Compound	Symmetry	System	Method	Remark	Initial-state contribution to the Te 3d core-level shift relative to the perfect crystal [eV]
zinc-blende CdTe	F-43m	F on Te's site next to a vacancy of Cd, charge +1, atom: Te with 1 Te at 2.81 Å and 2 Cd at 2.87 to 2.91 Å, 2.2 Å from the defect	r2SCAN ΔSCF	such values missed their lab check, which had only other elements	0.77